Computed values

crystal  case  method  N-H bond distance (most positive H) [Å]  zero-point energy (ZPE) [kJ mol⁻¹]  number of atoms directly bonded to the gallium atom
water-solvated [Ga(C2H4NO2)3] complex  octahedral, singlet, ligand bound by 3 amine N and 3 carboxyl O; ligand, in any protonation state: glycinate  B3LYP-D4/C-PCM with no outer waters  1.023  559.5  6